First-principles data

Calculations on a neutral H vacancy (site 2 of 3) in CsB3H8 [Cmcm] (72-atom cell, from the pure elements) with SevenNet-l3i5 (machine-learned potential) yield a defect formation energy of 0.5 eV. Calculations on CaMg<sub>6</sub>Zn<sub>6</sub> [P6/mmm] with DFT (r2SCAN) yield a calculated E<sub>g</sub> of 0.0 eV. Calculations on a Hf atom occupying a Ta lattice site (HfTa) in K<sub>3</sub>TaSe<sub>2</sub>Po<sub>2</sub> [Fmm2] (1 out of 4) with vdW-DF-cx (remark: doubtful: it includes the strain energy of another functional's geometry) yield a ΔE<sub>sub</sub> of -0.7 eV. With DFT (LDA), we obtain for a neutral O vacancy (site 2 of 4) in CaPbSn2O6 [Amm2] (30-atom cell, from the pure elements) (remark: doubtful: it includes the strain energy of another functional's geometry) a defect formation energy of 3.6 eV.